Simulation summary

MgZn5S3Te3 [P3m1], neutral Zn vacancy (site 1 of 5), 36-atom cell / r²SCAN+D3(BJ)-ATM (remark: doubtful) / total spin magnetic moment of the cell 0.325 μ_B / largest single-site spin moment (m_max) 0.056 μ_B
BaAu11Zn [P-1], neutral Au vacancy (next to 10 Au), 26-atom cell, from the pure elements / AM05 (remark: doubtful: it includes the strain energy of another functional's geometry) / E_form 1.43 eV